With ωB97X-D3(BJ), we obtain for gaseous Cu(nacnac)(N2)⁺ (doublet, cation of: (N,N'-dimethyl-2,4-pentanediiminato)(dinitrogen)copper) a minimum Cu–N distance between central atom and ligand of 1.924 Å, a center-to-ligand d_max(Cu–N) of 1.983 Å, a smallest N–Cu–N valence angle of 100 deg and a largest ∠N–Cu–N of 130 deg.